Simulation summary

formula, system, theory, remark, result
a-InGaZnO4 at a surface coverage of 6.9 OH/nm², "reaction O-H* + GaCl3 → O-GaCl2* + HCl (first ligand exchange), 1.16 nm² supercell", r2SCAN+rVV10, this method missed its lab check on barriers; one patch of a glass that a learned potential made, "activation barrier (from the adsorbed state) 1.25 eV; transition-state energy (relative to the separated reactants) -1.07 eV; reverse barrier (from an intermediate) 0.36 eV; overall barrier (largest rise from any state to a later one, desorption included) 1.44 eV"
gaseous NiH(dmamp)⁺, "doublet, cation of: (1-dimethylamino-2-methyl-2-propoxo)hydridonickel", PBE0-D3(BJ)//ωB97X-D3(BJ), -, electronic energy of the quartet relative to the doublet 0.32 eV